According to transition-state theory on rev-vdW-DF2//r2SCAN+rVV10, the reaction N-H* + SiHCl3 → N-SiHCl2* + HCl on NH2/NH-terminated amorphous Si3N4 (4.3 NH2/nm², 4.3 NH/nm²) (surface cell area 1.16 nm², p = 10 Pa) (remark: this method missed its lab check on sticking probabilities; includes a surface proton's move; its edge-sharing tetrahedra may be unusually reactive; one patch of a glass that a learned potential made; the slab has a lower form) has an Arrhenius activation energy of the reaction from the adsorbed state at 250 °C of 0.44 eV and a log k (base 10, k in s⁻¹) for the surface reaction from the adsorbed state at 250 °C of 8.5.